Calculated properties

We ran r²SCAN on the H interstitial near the SiO2/4H-SiC(1-100) interface (2.0 Å into the 4H-SiC from interface 1, bonded to 1 C + 1 Si at charge +1, bonded to 1 C at charge -1) (remark: one site in one model; a metastable level in HSE06; the same calculation in HSE06 missed its lab check) and found that its defect level (+1/0) above EV of 4H-SiC is 1.42 eV and its defect level (0/-1) above EV of 4H-SiC is 1.18 eV.